* VCr [Fd-3m]: r2SCAN (remark: the magnetic order is undecided) magnetic moment per atom 0.00 μ_B/atom
* Hf2O(SO4)3 [R-3c]: r2SCAN magnetic moment per atom 0.00 μ_B/atom
* AgCrS2 (silver chromium disulfide) [R3m], (10-14) slab: r2SCAN specific surface energy 0.58 J/m²
* Nd3Al5O12 [Ia-3d]: r2SCAN (remark: 4f moments left out) magnetic moment per atom 0.00 μ_B/atom
* K5Ge2Se5 [P-1], (011) surface: r2SCAN+rVV10 specific surface energy 0.32 J/m²
* SrRhSi3 [I4mm]: r2SCAN magnetic moment per atom 0.00 μ_B/atom
* LuNi2CuZn2 [Cmmm]: phonons alone in r2SCAN, at 300 K r2SCAN electron mean free path at 300 K 10.7 nm
* In3Sn3Mo2S4 [P3m1]: r2SCAN formation energy per atom -0.40 eV atom⁻¹
* Ta5CN4 [Amm2]: r2SCAN rms Fermi velocity 3.32 10⁵ m/s, ħω_p,a 2.49 eV, b-axis plasma energy ħω_p 3.36 eV, c-axis plasma frequency 4.15 eV
* BeAlTiO3(BO3) [R3], temperature: 300: r2SCAN+U r2SCAN+U Boltzmann-transport lattice thermal conductivity κl along the highest-κ direction at 300 K 16.57 W/m-K, directionally averaged isotopically pure lattice thermal conductivity κ_lat at 300 K from the Boltzmann transport equation with r²SCAN+U 15.81 W/m-K, relative weight of four-phonon processes in the scattering of heat-conducting phonons at 300 K (r2SCAN+U Boltzmann transport) 2.9 %, phonon mean free path at 50% cumulative lattice thermal conductivity at 300 K (BTE, r2SCAN+U) 42.9 nm, BTE-calculated LTC along the a axis at 300 K using r2SCAN+U 16.57 W/m-K, lattice thermal conductivity along the b axis at 300 K (BTE, r2SCAN+U) 16.57 W/m-K
* OF [C2]: HSE06 calculated minimum direct band gap 5.33 eV
* Al3AsS3 [Cm], temperature: 300: Boltzmann equation in PET-MAD, on a structure that the potential relaxed and DFT didn't ratio of coherences' conductivity κC to total lattice thermal conductivity at 300 K (Boltzmann equation, machine-learned force field) 0.30 %, 4ph share of the total scattering rate of heat-carrying phonons at 300 K (phonon BTE with an ML potential) 9.9 %, thermal-conductivity-weighted median phonon mean free path at 300 K from the BTE with a machine-learning interatomic potential 111.6 nm, BTE-calculated a-axis lattice thermal conductivity κL at T = 300 K using a machine learning potential (MLP) 18.00 W/m-K, BTE-calculated LTC along the b axis at 300 K using a machine-learning force field (MLFF) 25.31 W/m-K, lattice contribution to the c-axis thermal conductivity at 300 K from Boltzmann transport theory with a machine learning potential (MLP) 12.99 W/m-K
* AlSiS3 (0001) [R-3]: r2SCAN+rVV10 specific surface energy 0.15 J/m²
* antiperovskite manganese nickel nitride: r2SCAN, by a search for non-collinear orders total magnetization from a noncollinear calculation 0.00 μB per formula unit
* GaAl3O6 [R-3], (10-14) surface: r2SCAN specific surface energy 1.82 J/m²
* ThMnFe3P12 [R-3], double counting: fixed, bands: r2scan, kelvin: 600: r2SCAN+DMFT at 600 K with a fixed double counting change in resistivity ρ on lowering the assumed scattering rate from Γ to Γ/10 56 %
* PbSc3Te6 [C2/m]: r2SCAN calculated Eg 0.39 eV
* Li2HfTa2Ir3Ga2As [Imm2]: HSE06 atomic volume 15.5 Å^3/atom
* HgGa2SiAs4 [I-42m]: HSE06 calculated minimum direct band gap 0.90 eV
* Zr3BSe2 [P63/mmc]: r2SCAN ρ(300 K) for 8 nm × 8 nm wire from r2SCAN 30.9 uOhm cm
* CuBe3BS5 [C2221]: r2SCAN bulk modulus B 106 GPa
* LuNbO3 [Amm2]: HSE06 calculated Eg 2.21 eV
* Li6CuH8 [Fm-3m]: r2SCAN formation energy per atom -0.30 eV atom⁻¹
* In2Al2SnTe4 [P-4]: r2SCAN+rVV10 atomic volume 33.5 Å^3/atom
* CuPN2 [I-42d]: HSE06 calculated minimum direct band gap 3.66 eV
* Zr6NbN7 [R-3]: r2SCAN α²F-weighted log-average phonon energy from r2SCAN 23.3 meV, intrinsic London penetration depth calculated with r²SCAN 44 nm, clean-limit coherence length (r2SCAN) 30 nm, relative width of the superconducting gap distribution on the Fermi surface (r2SCAN functional) 34 %, r2SCAN product λ⟨ω²⟩ of EPC constant and mean square phonon frequency 1169 meV²
* NaSbSeS [Cc]: r2SCAN+rVV10 magnetic moment per atom 0.00 μ_B/atom
* V4CAs3 (20-21) [P63/mmc]: r2SCAN specific surface energy 1.91 J/m²
* CaIn2O4 (calcium indate) [Fd-3m]: r2SCANh atomic volume 14.2 Å^3/atom
* Lu5Zr3Co16 [P-4m2]: r2SCAN bulk modulus B 132 GPa
* Ti2W3Mo5Re4 (110) [P4/mmm]: PBEsol specific surface energy 3.30 J/m²
* Zr6RuSi2 [P-62m]: r2SCAN calculated Eg 0.00 eV